First-principles data

compound  system  method  result
polar orthorhombic ZrO$_{2}$ (space group Pca2_1) with 3.12% of the cations replaced by Al and 3.12% by Ta  stress-free, single Zr$_{30}$AlTaO$_{64}$ special quasirandom structure, collective polarization reversal through the nonpolar tetragonal intermediate  r2SCAN+rVV10  volume per cation site (TS) 33.85 Å3; calculated band gap E$_{g}$ (at the transition state) 4.32 eV
Al–Ce co-doped polar o-phase ZrO$_{2}$ (Pca2_1) with Al on 6.25% and Ce on 3.12% of cation sites, compensated by vacancies on 1.56% of O sites  unstressed, a single quasi-random Zr$_{29}$Al$_{2}$CeO$_{63}$ supercell, uniform P reversal in which polar and spacer layers trade places  r2SCAN+rVV10  volume per cation site (TS) 33.89 Å3; calculated band gap E$_{g}$ (at the transition state) 2.02 eV
Sc-substituted wurtzite AlN (16.7% cation-site substitution)  (0001) film with ε$_{xx}$ = ε$_{yy}$ = -2% in the film plane, one Al$_{40}$Sc$_{8}$N$_{48}$ SQS supercell, all dipoles reversed together via the layered hexagonal structure  r2SCAN+rVV10  volume per cation site (TS) 19.15 Å3; c/a ratio at the transition state 1.461; calculated band gap E$_{g}$ (at the transition state) 2.48 eV
wurtzite GaN with Sc on 8.33% of the cation sites  (0001) film at +2% biaxial strain, one quasi-random Ga44Sc4N48 cell, lowest unconstrained path found for polarization reversal in 48 formula units  r2SCAN+rVV10  volume per cation site (TS) 23.99 Å3; c/a ratio at the transition state 1.585; calculated band gap E$_{g}$ (at the transition state) 2.15 eV